Calculated properties

Task: estimate the r2SCAN result for an In atom (bonded to 6 O; 3.44 Å from the defect) at interstitial H (charge -1; as H on metal; nearest metals In at 1.9 Å, In at 2.0 Å, Zn at 2.7 Å, In at 3.2 Å and In at 3.4 Å) in a-In-Zn-O (cation ratio In:Zn = 5:1) (remark: such values missed their lab check, which had only other elements; a learned potential made the glass; usually not the lowest form at this charge).
Answer: quadrupole coupling C_Q of ¹¹⁵In 165 MHz and field-gradient asymmetry η 0.86